According to HSE12s, a Se substitutional on Sb (next to 4 Ga) in Ga3Al2P3Sb2 [R3m] (1 in 8) has a mean density of states in a window of roughly ±0.4 eV centred on E_F of 0.147 states/eV per atom.
According to rev-vdW-DF2, the (11-20) intermetallic AuInBi surface [P63mc] (6.7 Å film) (remark: doubtful) has a mean density of states in a window of roughly ±0.2 eV centred on E_F of 0.527 states/eV per atom.
At the MS-PBEl level, a neutral Si vacancy defect in zirconium nickel silicide (ZrNiSi) [Pnma] (24-atom cell) shows a mean density of states in a window of roughly ±0.4 eV centred on E_F of 0.566 states/eV per atom.
According to r²SCAN, Ge2Si7C [Imm2] has a lattice constant a of 3.715 Å, a b-axis length of 3.753 Å and a lattice parameter c of 26.53 Å.
According to HSE, manganese tin selenide (MnSnSe4) [C2/m] has a calculated bandgap of 0.00 eV.
At the PET-OMAD-S (machine-learned potential) level, Ta5Ti3Si8 [Cm] shows a formation enthalpy of -0.67 eV per atom.
According to r²SCAN, intermetallic SrGa6 [P4/mmm] has a lattice constant a of 4.334 Å and a lattice parameter c of 7.772 Å.
According to r²SCAN+rVV10, a neutral O interstitial in Ca2Ag3Ga4Al [P-4m2] (30-atom cell) has a mean density of states in a window of roughly ±0.4 eV centred on E_F of 0.392 states/eV per atom.